DFT results

When Mg2AgLa (Fm-3m) is calculated with LDA (remark: doubtful: it includes the strain energy of another functional's geometry), the excess enthalpy over a mechanical mixture of Fm-3m Mg<sub>3</sub>La and Fm-3m Ag<sub>3</sub>La is 19.55 meV per atom.